{"compound": "Ge3Ni2SnSr2", "space_group": "Cm, #8", "method": "r2SCAN", "average bond length from Ge to its 3 closest atoms [angstrom]": 2.488}